Calculated properties

crystal  system  functional  remark  result
ethanol on the clean Ti(0001) surface  coverage 0.84 per nm², intact  rev-vdW-DF2  the program warned about an electronic state; at best metastable, as a reacted form is lower in r2SCAN+rVV10  shortest bond from adsorbate O to surface Ti 2.29 Å
acetone adsorbed on bare TiN(100)  coverage 0.86 per nm², intact  rev-vdW-DF2  -  shortest bond from adsorbate O to surface Ti 1.83 Å
OH on the bare (101) surface of anatase TiO2  coverage 0.86 per nm², intact  r2SCAN+rVV10  -  shortest bond from adsorbate O to surface Ti 2.10 Å; largest change in O-H bond length on adsorption -0.001 Å
EtOH adsorbed on bare C54-TiSi2(001)  coverage 0.64 per nm², intact  rev-vdW-DF2  the thin slab distorts; the surface is metastable, as it has a lower form  shortest bond from adsorbate O to surface Ti 2.15 Å